{"compound": "Ga2PBi", "space_group": "I-42d, #122", "method": "PBEsol", "volume [Å³ per atom]": 25.1}
{"compound": "ScNi4Zn", "space_group": "F-43m", "method": "PBEsol", "remark": "without LO-TO splitting", "highest zone-center phonon [cm⁻¹]": 395}
{"compound": "MgIr2Sn2", "space_group": "P-3m1, #164", "method": "HISS+SOC", "calculated band gap [eV]": 0.00}
{"compound": "TiV2CN2", "space_group": "Cm, #8", "method": "PBEsol", "remark": "without LO-TO splitting", "highest zone-center phonon [cm⁻¹]": 660}
{"compound": "BaPdCuGa", "space_group": "R3m, #160", "method": "HSE06", "bulk modulus [GPa]": 53}
{"compound": "MgLaCuGa2", "space_group": "I-4m2", "method": "MACE-MPA-0 (machine-learned potential)", "remark": "without LO-TO splitting", "highest zone-center phonon [cm⁻¹]": 246}
{"compound": "Sc2SrSnO6", "space_group": "R3, #146", "method": "r2SCAN", "density [g/cm³]": 5.048, "mean distance to the nearest neighbour [Å]": 2.092, "lattice constant a [Å]": 5.526, "lattice constant c [Å]": 14.64, "mean distance from the Sr site to its 6 nearest neighbours [Å]": 2.555}
{"compound": "Ca4Co", "space_group": "Pm-3m, #221", "method": "HSE06", "calculated band gap [eV]": 0.00}
{"compound": "silver tantalate (AgTaO3)", "space_group": "C2/m, #12", "method": "r2SCAN", "lattice constant a [Å]": 9.524, "lattice constant b [Å]": 8.348, "lattice constant c [Å]": 7.215, "density [g/cm³]": 7.820, "mean distance to the nearest neighbour [Å]": 1.960, "β of the conventional cell [°]": 94.07, "experiment": "AgTaO3 (perovskite type): density 9.244 g/cm³ (X-ray cell volume)"}
{"compound": "Rb2PbZnF6", "space_group": "Fm-3m, #225", "system": "at 5 gigapascals", "method": "r2SCAN", "remark": "without LO-TO splitting", "highest zone-center phonon [cm⁻¹]": 544}
{"compound": "Ba2Sr2As2O", "space_group": "I4/mmm, #139", "method": "r2SCAN", "formation energy [eV per atom]": -1.89}
{"compound": "GaAl2B2N5", "space_group": "Imm2, #44", "method": "optPBE-vdW", "formation energy [eV per atom]": -1.02}
{"compound": "Ag3Cd2BiO6", "space_group": "C2/m, #12", "system": "(010) in-plane biaxial strain of -3%", "method": "HSE06", "remark": "doubtful", "calculated band gap [eV]": 0.87}
{"compound": "B2PAs", "space_group": "P-4m2, #115", "method": "DSH", "calculated smallest direct gap [eV]": 2.010}
{"compound": "LaBiAl2O6", "space_group": "R3", "system": "+3% biaxial strain in the (0001) plane, other dimensions held", "method": "PBEsol", "energy relative to the unstrained cell [meV/atom]": 26.15, "mean in-plane stress, positive in tension [GPa]": 12.06}
{"compound": "CdSc4P4S", "space_group": "R3m, #160", "method": "PBE0", "calculated band gap [eV]": 2.95}